DFT results

monoclinic Al₂Ta₃C₅ (space group C2/m) by r²SCAN => ΔE_f -0.4 eV per atom
Sr6SnGeO2 (space group Imm2) by MACE-MPA-0 (machine-learned potential) => ΔE_f -1.5 eV per atom
rhombohedral ordered Si₃.₅Ge₀.₅C₃ (space group R3m) by rev-vdW-DF2 => ΔE_f -0.1 eV per atom
orthorhombic Cs₂Te₃ (space group Cmc2₁) by MACE-MPA-0+D3(BJ) (machine-learned potential) (remark: doubtful: it relaxed to a cell whose proportions differ from the given one's by over 8%) => ΔE_f -0.7 eV per atom
monoclinic Sc₂GeSiO₇ (space group Cm) by GGA-PBE => ΔE_f -2.9 eV per atom
trigonal AuInTe₂ (space group P3m1) by GGA-PBE => ΔE_f -0.2 eV per atom
monoclinic HfV₂TiSi₈ (space group Cm) by SevenNet-0 (machine-learned potential) (remark: doubtful: it relaxed to a cell whose proportions differ from the given one's by over 8%) => ΔE_f -0.5 eV per atom
hexagonal WTiSe₂Te₂ (space group P6̄m2) by PBE+D3(BJ) => ΔE_f -0.5 eV per atom